Calculated properties

1. MoSe4Te2W2 [P3m1]: TASK hole effective mass (harmonic mean over directions) 0.854 m0